DFT-r2SCAN predicts that the (100) surface of HfNi2Si2 in I4/mmm (5.6 Å film) (remark: doubtful: it includes the strain energy of another functional's geometry) has a specific surface energy of 2.40 J m⁻².
DFT-PBE predicts that the (110) surface plane of tetragonal Ge1 Si1 W1 in I4mm (11.6-Å-thick slab) has a density of states N(E) averaged over approximately EF ± 0.2 eV of 0.628 states/eV per atom.